First-principles data

gas-phase ion-pair formation e⁻ + TePhCl → TeCl⁻ + Ph⁺ + e⁻ | B2GP-PLYP-D3(BJ)//ωB97X-D3(BJ) (remark: not checked against measurements) | thermochemical onset at 0 K: 8.67 eV